compound & symmetry & method & remark & alloy formation enthalpy from the Pmn21 parent compounds Cu$_2$HgGeS$_4$ and Cu$_2$HgGeTe$_4$ [meV/atom] \\
\hline
Cu$_4$Hg$_2$Ge$_2$Te$_7$S & P1 & SG4 & doubtful: it includes the strain energy of another functional's geometry & 10.67 \\